compound & space group & case & theory & work function [eV] & measured \\
\hline
fcc Ir & Fm-3m & (001) surface, 15.3 Å film & PBEsol & 5.66 & work function 5.67 eV (fcc, single crystal, (001) face) \\